DFT results

formula	symmetry	theory	gain of a non-collinear order over the lowest collinear one [meV per magnetic atom]	gain of a non-collinear order with the crystal held [meV per magnetic atom]	gain of a non-coplanar order over the lowest flat or collinear one [meV per magnetic atom]	gain of the lowest order found, collinear or not, over the try's own [meV per magnetic atom]	angle between the nearest spins that lie on no one line [°]	net moment per magnetic atom with spins free to turn [μB]
NaMnGe	P4/nmm	DFT (LDA)	43.8	43.8	0.0	50.8	106	0.00